Simulation summary

Bi2CoSnO6 in C2/c
functional: r2SCAN+U+rVV10
volume: 13 Å³ per atom

Ga7B3 in R-3m
functional: r²SCAN
volume: 17 Å³ per atom

MoZn5 in Cmmm
functional: r²SCAN
volume: 14 Å³ per atom

BiInTe in P-3m1
functional: optB86b-vdW
volume: 38 Å³ per atom